Within HSE06 ΔSCF on r²SCAN+rVV10 geometries, a Cl atom (bonded to Cl, and to Zr of the surface; accepting an H bond from O) of intact adsorbed Cl2 on hydroxylated monoclinic ZrO₂(-111) surface (4.5 bridging OH/nm²) (coverage 0.75 per nm²) (remark: not checked against measurements; at best metastable, as a reacted form is lower; a bond of the surface opens; less sure, as electrons probably drifted into a level that the hole pulls down) is found to have a Cl 2p3/2 BE shift (reference: Cl attached to Cl in Cl₂ vapor) of -4.54 eV.
A Cl atom (in Cl3HTa; bonded to Ta; Cl-Ta 2.25 Å) of the adsorbed product of the step O-TaCl4* + SiH4 → O-TaHCl3* + SiH3Cl (earlier: TaCl5 binds at O-H and loses Cl as HCl) on α-cristobalite SiO₂(101) surface with 4.9 single silanol groups per nm² (coverage 0.61 per nm²) was studied in PBEsol ΔSCF on r²SCAN+rVV10 geometries (remark: not checked against measurements; the product may have lower forms), where its Cl 2p3/2 binding energy shift with respect to the mean Cl bonded to Ta in the free TaCl₅ molecule (5 atoms) equals -0.31 eV.
A Cl atom (bonded to Al of the surface) of intact adsorbed SiH3Cl on clean (0001) face of Al₂O₃ in the alpha phase (coverage 0.73 per nm²) was studied in PBEsol ΔSCF on r²SCAN+rVV10 geometries (remark: not checked against measurements; partly dissociated, with a bond stretched by over 18%; at best metastable, as a reacted form is lower; a bond of the surface opens), where its ΔBE(Cl 2p3/2) vs. Cl bonded to Si in SiH₃Cl(g) equals -1.82 eV.